DFT results

Q: What does r2SCAN+rVV10 give for IrPdSi (F-43m)?
A: The electronic DOS in a window of about ±0.2 eV centered on the Fermi energy is 0.336 states/eV per atom and the ⟨vF⟩ is 8.927 10⁵ m/s.